| Formula | Symmetry | System | Theory | Remark | Defect formation energy [eV] |
|---|---|---|---|---|---|
| Hf4GeSi | I422 | neutral Ge vacancy, 24-atom cell, from the pure elements | vdW-DF-cx | doubtful: it includes the strain energy of another functional's geometry | 3.69 |